Formula & Space group & Functional & Formation energy from the elements [eV atom⁻¹] \\
\hline
Ge$_{3}$C & P6$_{3}$mc, hexagonal & DFT-PBEsol & 0.56 \\